According to PBEsol, the 180° wall between polar domains on the (21-30) plane of wurtzite CuI (IDB*, kink density 1 per 2.5 cells, wall displacement via kink migration) (remark: not checked against measurements; a lower form on the path isn't counted) has an EDW of 12 mJ/m² and an energy barrier for domain-wall motion by one step, per unit area of 43.1 mJ/m². According to r²SCAN+rVV10, the 180° domain wall on (10-10) in wurtzite Al0.667Mg0.167Hf0.167N (the zigzag inversion boundary IDB*, one random arrangement of 216 sites) (remark: not checked against measurements) has an EDW of 179 mJ/m² and a mean Eb for domain wall motion by one step, wall kept flat of 314 mJ/m². At the r²SCAN+rVV10 level, the 180-degree domain wall lying in (010) in ferroelectric Pca21 ZrO2 (with the tetragonal pattern reversed and the polar layers in register, which is locally Pbca, strained across the polar axis by 0% along a and -1.5% along b) (remark: not checked against measurements) shows an EDW of -40.9 mJ/m², a DW motion barrier, whole wall one step, O crossing the cation plane of 162.3 mJ/m², a field that removes the barrier for the whole wall to move at 0 K (with oxygen crossing the cation plane) of 11 MV/cm, a ΔP across the domain wall (oxygen crossing the cation plane) of 130.5 μC/cm² and an expansion normal to the domain wall of -4 pm. According to r2SCAN, the 180° domain wall on (21-30) in wurtzite GaN (an IDB* with a kink every 2½ cells, whose step moves those kinks, at -2% biaxial strain across the polar axis) (remark: not checked against measurements) has an EDW of 412 mJ/m², an energy barrier for domain-wall motion by one step, per unit area of 244.3 mJ/m² and a difference in polarization between the domains on either side of the wall of 283.6 μC/cm². At the PBEsol level, the 180° DW parallel to (10-10) in R3c LiTaO3 (X wall, +1% biaxial strain perpendicular to the polar axis) (remark: not checked against measurements) shows an EDW of 71 mJ/m², an energy barrier for domain-wall motion by one step, per unit area of 9.6 mJ/m² and a difference in polarization between the domains on either side of the wall of 113.1 μC/cm². According to r2SCAN, the 180° domain wall on (11-20) in wurtzite MgS (the armchair inversion boundary, at -3% biaxial strain across the polar axis) (remark: not checked against measurements) has an EDW of 124.9 mJ/m², an energy barrier for domain-wall motion by one step, per unit area of 143.7 mJ/m² and a difference in polarization between the domains on either side of the wall of 122.1 μC/cm². At the r²SCAN on r²SCAN+rVV10 geometries level, the 180° wall between polar domains on the (10-10) plane of wurtzite Al0.574Mg0.213Zr0.213N (IDB* zigzag wall, one random alloy configuration, 216-site supercell) (remark: not checked against measurements) shows an EDW of 172 mJ/m². At the PBEsol level, the 180° domain wall on (010) in polar orthorhombic (Pca21) Hf0.75Zr0.25O2 (with the tetragonal pattern kept and the polar layers in register, cations ordered with one Zr in each 12-atom cell) (remark: not checked against measurements) shows an EDW of 373.3 mJ/m², a DW motion barrier for a uniform one-step displacement of the whole wall, O confined to its cation tetrahedron of 58.0 mJ/m² and a change of P across the DW, with O remaining inside its cation tetrahedron of 108.8 μC/cm².